First-principles data

Compound	Theory	Remark	Result
Co3Zr deposited on a-HfO2	r²SCAN	a learned potential made the glass; this method failed a lab check: effective work function on HfO₂	WF_eff 3.83 eV
TaTi deposited on a-HfO2	r²SCAN	a learned potential made the glass; this method failed a lab check: effective work function on HfO₂	WF_eff 3.74 eV
HfNb deposited on a-Al2O3	r²SCAN	a learned potential made the glass; this method failed a lab check: effective work function on HfO₂	WF_eff 3.83 eV
Re3Hf deposited on a-Al2O3	r²SCAN	a learned potential made the glass; this method failed a lab check: effective work function on HfO₂	WF_eff 3.95 eV
Ni deposited on a-HfSiO4	r²SCAN	a learned potential made the glass; this method failed a lab check: effective work function on HfO₂	WF_eff 4.46 eV
Mn3Co on amorphous SiO2	r²SCAN	a learned potential made the glass	WF_eff 4.30 eV; vacuum work function of the electrode cleaved from the insulator 4.52 eV; work of separation W_sep without relaxation 0.924 J/m2
W3Bi on amorphous Al2O3	r²SCAN	a learned potential made the glass; this method failed a lab check: effective work function on HfO₂	WF_eff 4.14 eV
Au deposited on a-ZrO2	r²SCAN	a learned potential made the glass; this method failed a lab check: effective work function on HfO₂	WF_eff 4.90 eV